First-principles data

[DFT-r2SCAN] GdRu2Si2 [I4/mmm]: theoretical energy gap = 0.00 eV
[DFT-HSE06] Fe2CdI6Cl2 [P-3, trigonal]: theoretical energy gap = 2.09 eV
[DFT-r2SCAN] TiNb6In [Pm-3]: theoretical energy gap = 0.00 eV
[DFT-HSE06] Ta2SrTl2O7 [I4/mmm, tetragonal]: theoretical energy gap = 3.03 eV
[r²SCAN+U] TaNpK2O6 [Fm-3m, cubic]: theoretical energy gap = 1.43 eV
[DFT-r2SCAN] Ni6Sc5Y [Cmmm, orthorhombic]: theoretical energy gap = 0.00 eV
[DFT-HSE06] Ni2ZnO4 [I41/amd, tetragonal]: theoretical energy gap = 1.63 eV
[DFT-HSE06] C17H18N4S [P-1, triclinic]: theoretical energy gap = 3.22 eV
[DFT-HSE06] AlInAgSe4 [I-4, tetragonal]: theoretical energy gap = 0.00 eV
[DFT-HSE06] Zr7O11N2 [P1, triclinic]: theoretical energy gap = 4.55 eV
[DFT-HSE06] Ba2UVS6 [Fm-3m]: theoretical energy gap = 0.95 eV
[DFT-HSE06] KTlPbO2 [C2/m]: theoretical energy gap = 1.90 eV
[DFT-HSE06] AmCe3O8 [R-3m, rhombohedral]: theoretical energy gap = 1.39 eV
[DFT-r2SCAN] InPd9Hf2 [P4/mmm, tetragonal]: theoretical energy gap = 0.00 eV
[DFT-HSE06] LaCaSe2 [I41/amd, tetragonal]: theoretical energy gap = 0.00 eV
[GW (G0W0@r²SCAN)] TiZr3Pb4O12 [Cm, monoclinic]: theoretical energy gap = 4.38 eV
[DFT-HSE06] monoclinic Sm2O3 (remark: 4f levels left out): theoretical energy gap = 5.26 eV; vs measured: Sm2O3 (B-form, C2/m): optical gap 5.04 eV (film, 298 K, UV absorption edge)
[DFT-HSE06] TaRb2FrTe4 [I-42m, tetragonal]: theoretical energy gap = 2.02 eV
[DFT-HSE06] Cs3YP2O8 [P21, monoclinic]: theoretical energy gap = 6.26 eV
[DFT-HSE06] MoNbTa2Te8 [Imm2, orthorhombic]: theoretical energy gap = 0.28 eV
[DFT-r2SCAN] Zn4RhBa2 [I4/mmm, tetragonal]: theoretical energy gap = 0.00 eV
[DFT-r2SCAN] Bi2AlLi3 [Ibam, orthorhombic]: theoretical energy gap = 0.12 eV
[DFT-HSE06] NbS4I [C2/c, monoclinic]: theoretical energy gap = 0.00 eV
[DFT-HSE06] InScZnS4 [Imma, orthorhombic]: theoretical energy gap = 2.38 eV